WVO4 in Pc
functional: DFT-r2SCAN
computed band gap: 0.00 eV

AlF3 in Pm-3m, +3% uniaxial strain along [001]
functional: HSE06@PBE
computed band gap: 9.75 eV
experiment: unstrained AlF3 (R-3c): band gap = 11.0 eV (approximate value)

ordered Ge$_{0.1}$Si$_{0.9}$ in No. 8, P = 6 GPa
functional: DFT-r2SCAN
computed band gap: 0.65 eV

sulvanite-type Cu$_{3}$S$_{4}$Ta
functional: PBEsol0
computed band gap: 3.73 eV
experiment: band gap = 2.75 eV (sulvanite)

MoSe$_{4}$Zr in No. 187, +2% (0001) biaxial strain, out-of-plane dimension fixed
functional: rev-vdW-DF2
computed band gap: 0.00 eV

ordered Cs$_{0.5}$Rb$_{0.5}$PbBr$_{3}$ in No. 123
functional: DFT-PBE
computed band gap: 1.72 eV

ordered Mg$_{0.25}$Cd$_{0.5}$Zn$_{0.25}$S in No. 156
functional: HSE06@PBE
computed band gap: 2.47 eV

ordered W$_{0.25}$Mo$_{0.75}$STe in No. 156
functional: DFT-HSE06
remark: doubtful: the step to a band edge, which was taken from another method's bands, may not hold here
computed band gap: 0.00 eV